Calculated properties

vapor-phase ligand metathesis of RuOF$_4$ with Si$_2$H$_6$ giving RuH(O)F$_3$ and SiH$_3$SiH$_2$F
functional: CCSD(T)//ωB97X-D3(BJ)
remark: not checked against measurements; a species has a lower, rearranged form
reaction enthalpy at 298 K: -160.2 kJ/mol